Simulation summary

Compound	System	Functional	Remark	Result
methylated amorphous SiO2 (a model of SiOCH), with 2.8 Si-CH3 and 1.4 OH per nm²	reaction OH* + OctSH → C8H17S* + H2O (OctSH = 1-octanethiol), 2.90 nm² cell	r2SCAN+rVV10	one patch of a glass that a learned potential made; the slab may have a lower form	QTAIM charge of the reacting Si atom at the transition state 3.27 e; QTAIM charge of the reacting O atom at the transition state -1.34 e; QTAIM charge of the reacting S atom at the transition state -0.61 e; QTAIM charge of the reacting H atom at the transition state 0.53 e
a-Si<sub>3</sub>N<sub>4</sub> with 4.3 NH<sub>2</sub>/nm² and 4.3 NH/nm²	reaction [C2H3O2]* + Mo(NMe2)4 → NMe2* + [C2H3O2]Mo(NMe2)3 (Mo(NMe2)4 = tetrakis(dimethylamido)molybdenum) at a full inhibitor layer of acetic acid (bound by AcOH + NH2* → C2H3O2* + NH3; 4.3 per nm²), less one molecule per cell,, cell footprint 1.16 nm²	r2SCAN+rVV10	an unconfirmed saddle; one patch of a glass that a learned potential made; the slab has a lower form	QTAIM charge of the reacting Si atom at the transition state 3.17 e; QTAIM charge of the reacting O atom at the transition state -1.45 e; QTAIM charge of the reacting Mo atom at the transition state 1.97 e; QTAIM charge of the reacting N atom at the transition state -1.16 e